monoclinic Au₆Sn₅ (C2/c); DFT (r2SCAN); shortest distance from Sn to its first shell of neighbours 2.702 Å; longest distance from Sn to its first shell of neighbours 3.178 Å